Computed values

Q: What does Boltzmann equation in the hybrid HSE06 give for Ba3Zr2O7 (space group I4/mmm, no. 139) (temperature: 300)?
A: The mean lattice thermal conductivity at 300 K by the Boltzmann equation in HSE06 is 2.97 W/(m K), the lattice thermal conductivity in its worst direction at 300 K by the Boltzmann equation in HSE06 is 1.87 W/(m K), the ratio of the best direction's lattice thermal conductivity to the worst's at 300 K by the Boltzmann equation in HSE06 is 1.89, the mean width of the phonons, as a share of their frequency, at 300 K by the Boltzmann equation in HSE06 is 4.90 % and the share of the lattice thermal conductivity that is tunnelling between modes at 300 K by the Boltzmann equation in HSE06 is 14.91 %.

Q: What does r²SCAN give for Y2Mo3Si4 (space group P2_1/c, no. 14)?
A: The width of the hyperbolic range of photon energy is 0.00 eV, the chroma C* is 1, the lightness L* is 75.1, the redness a* is 0.00, the yellowness b* is 1 and the least plasma energy over polarisations is 1.48 eV.

Q: What does r²SCAN, for the best-conducting or the mean polarisation give for Ti2CN (space group Imma, no. 74) (remark: above a zero of ε1 at 1.79 eV that is too damped to count)?
A: The energy of the lowest plasmon for the best-conducting or the mean polarisation is 12.32 eV.

Q: What does r²SCAN+U+rVV10 give for the (10-10) TlMn2Cl6 surface (space group P-31m, no. 162) (remark: perhaps lowered by a distortion)?
A: The surface energy is 0.3 J/m².

Task: estimate the HSE06, with r²SCAN's spin-orbit correction result for Sn3MoO6 (space group C2/c, no. 15).
Answer: calculated band gap in the photodiode 2.19 eV

Q: What does r²SCAN+U give for CaNi3(CO3)4 (space group R32, no. 155) (remark: the magnetic order is undecided)?
A: The net magnetic moment is 0.1 μB per atom.

Task: estimate the r²SCAN result for MgSc2S3 (space group P-3m1).
Answer: phonon-limited resistivity at 300 K along the best direction in r2SCAN, with any correction for spin-orbit coupling 48.75 μΩ cm

Task: estimate the Boltzmann equation in the hybrid HSE06 result for CuHg2InS4 (space group Pmn2_1, no. 31).
Answer: share of the lattice thermal conductivity that is tunnelling between modes at 300 K by the Boltzmann equation in HSE06 8.06 %, ratio of the best direction's lattice thermal conductivity to the worst's at 300 K by the Boltzmann equation in HSE06 1.46, lattice thermal conductivity in its worst direction at 300 K by the Boltzmann equation in HSE06 1.31 W/(m K), mean width of the phonons, as a share of their frequency, at 300 K by the Boltzmann equation in HSE06 3.82 % and mean lattice thermal conductivity in HSE06 at 300 K 1.55 W/(m K)

Task: estimate the r²SCAN+rVV10 result for the (100) Ga2GeO5 surface (space group P-1, no. 2).
Answer: surface energy 1.1 J/m²

Q: What does vdW-DF-cx give for SbAs3Se6 (space group P-1)?
A: The volume is 25 Å³ per atom.

Q: What does r²SCAN give for Ti2WGe2 (space group P4/mbm, no. 127)?
A: The volume is 15 Å³ per atom.

Q: What does phonons alone in r²SCAN, at 300 K give for Sc2InS (space group R-3m)?
A: The mean free path of electrons at 300 K in r2SCAN, with any correction for spin-orbit coupling is 6.4 nm and the phonon-limited resistivity at 300 K is 28.35 μΩ cm.

Task: estimate the Boltzmann equation in r²SCAN+rVV10 result for CdInSbTe (space group R3m, no. 160).
Answer: share of the lattice thermal conductivity that is tunnelling between modes at 300 K by the Boltzmann equation in r2SCAN 1.05 %, ratio of the best direction's lattice thermal conductivity to the worst's at 300 K by the Boltzmann equation in r2SCAN 1.05, lattice thermal conductivity in r2SCAN with dispersion forces at 300 K in the worst direction 5.27 W/(m K), mean width of the phonons, as a share of their frequency, at 300 K by the Boltzmann equation in r2SCAN 1.89 % and mean lattice thermal conductivity at 300 K by the Boltzmann equation in r2SCAN 5.45 W/(m K)

Q: What does r²SCAN give for YMoN2 (space group C2/m)?
A: The shear modulus is 150 GPa and the Young's modulus is 373 GPa.

Q: What does r²SCAN give for Y3CoO6 (space group R-3, no. 148) (temperature: 300)?
A: The lattice thermal conductivity along c at 300 K by the Boltzmann equation in r2SCAN is 9.26 W/(m K).

Q: What does PBEsol+DMFT at 600 K with no U on the anions give for BiCo2O6 (space group P-31m)?
A: The daylight transmittance of a metal's 10 nm film by DMFT is 46 %, the weight of the conductivity under 0.5 eV by DMFT, as a share of the bands' is 81 %, the solar absorptance of a flat surface by DMFT is 59.1 %, the absorption coefficient at 5000 nm by DMFT is 19.8 per μm, the reflectance at 5000 nm by DMFT is 79 % and the paramagnet's gap in DMFT's optics is 0.0 eV.

Task: estimate the HSE06 result for Ba3ZnO4 (space group Pnma).
Answer: formation energy -2.2 eV per atom

Task: estimate the Meep, on r²SCAN with the gap of HSE06 result for GdI4 (space group C2/m, no. 12).
Answer: wire-grid extinction ratio at 365 nm 0.5 dB and wire-grid transmittance at 365 nm 95 %

Q: What does Boltzmann transport at a constant relaxation time (r²SCAN's bands fitted to HSE06's, with spin-orbit coupling) give for Ga2GeTe (space group I-42d, no. 122) (temperature: 900, bands: hse06, doping: 19)?
A: The Seebeck coefficient with 10¹⁹ electrons per cm³ at 900 K from the bands alone is -346 μV/K, the conductivity mass with 10¹⁹ electrons per cm³ at 900 K is 0.15 mₑ, the complexity factor with 10¹⁹ electrons per cm³ at 900 K is 5.9, the peak power factor with electrons at 900 K for 10 fs is 96.9 μW/(cm K²), the peak power factor with electrons at 900 K for 10 fs along the best axis is 105.4 μW/(cm K²) and the ratio of the best axis's peak power factor with electrons at 900 K to the worst axis's at that doping is 1.3.

Q: What does linear response in r²SCAN give for C54-titanium disilicide (spin-orbit: if heavy)?
A: The electron-phonon coupling λ is 0.30.

Task: estimate the r²SCAN+rVV10 result for CdZn3Se4 (space group P-43m).
Answer: net magnetic moment 0.0 μB per atom

Task: estimate the r²SCAN result for the (001) CrTi3Te6 surface (space group C2/m, no. 12).
Answer: surface energy 0.3 J/m²

Task: estimate the anisotropic Eliashberg theory in r²SCAN result for Rh8Ir (space group I4/mmm, no. 139).
Answer: superconducting temperature by anisotropic Eliashberg theory in r2SCAN 0.6 K

Task: estimate the r²SCAN, from the optical spectrum result for TiNb3C4 (space group Cmmm).
Answer: plasma energy of the free electrons 6.43 eV